| Compound | Method | Remark | Intrinsic activation energy of the surface step, from the adsorbed reactant [eV] |
|---|---|---|---|
| *MoO2Cl → *MoO2 + *Cl over Mo(111) | optB88-vdW//rev-vdW-DF2 | the same calculation in rev-vdW-DF2 missed its lab check | 0.22 |